r²SCAN gives a germanium–fluorine defect pair (GeAl–FO) in α-Al₂O₃ [No. 167] (charge 0) (remark: such values missed their lab check, which had only other elements) an initial-state Al 2p BE shift vs. pristine bulk (one atom, 2.3 Å from defect center) of 0.30 eV, an initial-state Al 2p BE shift vs. pristine bulk (one atom, 2.4 Å from defect center) of 0.28 eV and an initial-state Al 2p BE shift vs. pristine bulk (one atom, 2.6 Å from defect center) of 0.37 eV.

r²SCAN predicts that an oxygen–boron defect pair (ON–BAl) in wurtzite AlN (charge +1) (remark: such values missed their lab check, which had only other elements) has an initial-state chemical shift of the Al 2p binding energy with respect to the defect-free host, averaged over 3 atoms located 2.5 Å from the center of the defect of 0.66 eV, an initial-state Al 2p BE shift vs. pristine bulk (one atom, 2.8 Å from defect center) of 0.82 eV, an initial-state chemical shift of the Al 2p binding energy with respect to the defect-free host, averaged over 2 atoms located 3.1 Å from the center of the defect of 0.73 eV, an initial-state chemical shift of the Al 2p binding energy with respect to the defect-free host, averaged over 2 atoms located 3.6 Å from the center of the defect of 0.56 eV, an initial-state Al 2p BE shift vs. pristine bulk (one atom, 3.8 Å from defect center) of 0.60 eV and an initial-state Al 2p BE shift vs. pristine bulk (one atom, 3.9 Å from defect center) of 0.62 eV.